Computed values

compound; symmetry; theory; result
tetragonal Ga7Ir2Sc; I4/mmm, tetragonal; r2SCAN; "CIELAB lightness L* 76; CIE 1976 a* coordinate 0.00; b* -1; CIELAB chroma C* 2"
C12H10O4; P-1; r2SCAN+rVV10; theoretical minimum direct band gap 2.52 eV